DFT results

Task: estimate the r2SCAN result for the Cu_i–Si_Hf center in m-hafnium(IV) oxide (most stable configuration of each charge state) (remark: the supercell may bias an open shell's anisotropy; not checked against measurements).
Answer: biaxial strain coefficient of the formation energy ((001) plane, tensile strain positive) in charge state +2, Fermi energy at the valence-band maximum 158 meV/% and formation energy change per unit tensile strain under [100] uniaxial stress, q = +2, E_F at the valence band maximum 83 meV/%

Q: What does HSE06 give for V_Ga in indium gallium zinc oxide in P2/m (ordered cation sublattice, most stable configuration taken separately for each charge state) (remark: not checked against measurements)?
A: The biaxial strain coefficient of the formation energy ((001) plane, tensile strain positive) in charge state -3, Fermi energy at the valence-band maximum is -263 meV/% and the formation energy change per unit tensile strain under [100] uniaxial stress, q = -3, E_F at the valence band maximum is -44 meV/%.

Task: estimate the r2SCAN result for Cr_Zr in m-zirconium(IV) oxide (most stable configuration of each charge state) (remark: the supercell may bias an open shell's anisotropy; not checked against measurements).
Answer: slope of the defect formation energy versus biaxial strain in the (001) plane (tensile positive) for charge state 0 183 meV/% and slope of defect formation energy vs. axial tensile strain, uniaxial stress in the [100] direction, q = 0 23 meV/%

Q: What does DD-r2SCAN give for N_O in cubic yttrium sesquioxide (most stable configuration of each charge state) (remark: the supercell may bias an open shell's anisotropy; not checked against measurements)?
A: The min. slope of formation energy vs. (001) biaxial tensile strain across orientational variants of the defect, charge 0 is -36 meV/%, the maximum dE_f/dε over defect orientations for biaxial tensile strain in the (001) plane, charge state 0 is -16 meV/%, the strain derivative of the defect formation energy for uniaxial stress along [110] (tensile strain positive), charge state 0, minimum over defect orientations is -33 meV/% and the maximum ∂E_form/∂ε over orientations, uniaxial tension along [110] with lateral relaxation, charge state 0 is 4 meV/%.

Q: What does HSE06 give for C on O's site in HfZrO4 in Pc (an ordered alloy, in its lowest form at each charge) (remark: the supercell may bias an open shell's anisotropy; not checked against measurements)?
A: The biaxial strain coefficient of the formation energy ((001) plane, tensile strain positive) in charge state +3, Fermi energy at the valence-band maximum is -125 meV/% and the formation energy change per unit tensile strain under [100] uniaxial stress, q = +3, E_F at the valence band maximum is -42 meV/%.

Q: What does HSE06 give for Cr_Si in sinoite (disilicon dinitride oxide) (most stable configuration of each charge state) (remark: the supercell may bias an open shell's anisotropy; not checked against measurements)?
A: The biaxial strain coefficient of the formation energy ((001) plane, tensile strain positive) in charge state -2, Fermi energy at the valence-band maximum is -264 meV/% and the formation energy change per unit tensile strain under [100] uniaxial stress, q = -2, E_F at the valence band maximum is -137 meV/%.

Task: estimate the DD-r2SCAN result for Y_Zr in zircon (ZrSiO4) (most stable configuration of each charge state) (remark: the supercell may bias an open shell's anisotropy; not checked against measurements).
Answer: biaxial strain coefficient of the formation energy ((001) plane, tensile strain positive) in charge state +1, Fermi energy at the valence-band maximum -193 meV/%, strain derivative of the defect formation energy for uniaxial stress along [100] (tensile strain positive), charge state +1, E_F at the VBM, minimum over defect orientations -112 meV/% and formation energy change per unit tensile strain under [100] uniaxial stress, highest value over orientations, q = +1, E_F at the valence band maximum -71 meV/%

Task: estimate the DD-r2SCAN result for interstitial Ag in beta-Si3N4 in P63/m (in its lowest form at each charge) (remark: the supercell may bias an open shell's anisotropy; not checked against measurements).
Answer: slope of the defect formation energy versus biaxial strain in the (001) plane (tensile positive) for charge state 0 -198 meV/% and slope of defect formation energy vs. axial tensile strain, uniaxial stress in the [100] direction, q = 0 -57 meV/%

Q: What does r2SCAN give for Pd_Al in α-aluminum(III) oxide in R-3c (most stable configuration of each charge state) (remark: the supercell may bias an open shell's anisotropy; not checked against measurements)?
A: The slope of the defect formation energy versus biaxial strain in the (001) plane (tensile positive) for charge state 0 is -199 meV/%, the strain derivative of the defect formation energy for uniaxial stress along [100] (tensile strain positive), charge state 0, minimum over defect orientations is -99 meV/% and the maximum ∂E_form/∂ε over orientations, uniaxial tension along [100] with lateral relaxation, charge state 0 is -44 meV/%.

Q: What does r2SCAN give for Cl on O's site next to Li on Ga's site in β-Ga2O3 in C2/m (in its lowest form at each charge) (remark: the supercell may bias an open shell's anisotropy; not checked against measurements)?
A: The biaxial strain coefficient of the formation energy ((001) plane, tensile strain positive) in charge state +1, Fermi energy at the valence-band maximum is -217 meV/% and the formation energy change per unit tensile strain under [100] uniaxial stress, q = +1, E_F at the valence band maximum is -79 meV/%.

Q: What does DD-r2SCAN give for Mo_Ge in rutile germanium(IV) oxide (most stable configuration of each charge state) (remark: the supercell may bias an open shell's anisotropy; not checked against measurements)?
A: The slope of the defect formation energy versus biaxial strain in the (001) plane (tensile positive) for charge state 0 is -97 meV/% and the slope of defect formation energy vs. axial tensile strain, uniaxial stress in the [100] direction, q = 0 is -25 meV/%.

Task: estimate the HSE06 result for the H_i–F_i center in α-quartz silicon(IV) oxide (most stable configuration of each charge state) (remark: the supercell may bias an open shell's anisotropy; not checked against measurements).
Answer: biaxial strain coefficient of the formation energy ((001) plane, tensile strain positive) in charge state +1, Fermi energy at the valence-band maximum 13 meV/%, strain derivative of the defect formation energy for uniaxial stress along [100] (tensile strain positive), charge state +1, E_F at the VBM, minimum over defect orientations -19 meV/% and formation energy change per unit tensile strain under [100] uniaxial stress, highest value over orientations, q = +1, E_F at the valence band maximum 20 meV/%

Task: estimate the r2SCAN result for Rh_In in bixbyite diindium trioxide in Ia-3 (most stable configuration of each charge state) (remark: the supercell may bias an open shell's anisotropy; not checked against measurements).
Answer: lowest (most negative or least positive) strain derivative of the formation energy among defect orientations, (001) biaxial tension, charge state +1, Fermi level at the valence band maximum 57 meV/%, maximum dE_f/dε over defect orientations for biaxial tensile strain in the (001) plane, q = +1, E_F at the VBM 78 meV/%, strain derivative of the defect formation energy for uniaxial stress along [110] (tensile strain positive), charge state +1, E_F at the VBM, minimum over defect orientations 16 meV/% and formation energy change per unit tensile strain under [110] uniaxial stress, highest value over orientations, q = +1, E_F at the valence band maximum 35 meV/%

Task: estimate the HSE06 result for Co_La in A-type lanthanum sesquioxide (most stable configuration of each charge state) (remark: the supercell may bias an open shell's anisotropy; not checked against measurements).
Answer: slope of the defect formation energy versus biaxial strain in the (001) plane (tensile positive) for charge state 0 168 meV/%, strain derivative of the defect formation energy for uniaxial stress along [100] (tensile strain positive), charge state 0, minimum over defect orientations 19 meV/% and maximum ∂E_form/∂ε over orientations, uniaxial tension along [100] with lateral relaxation, charge state 0 34 meV/%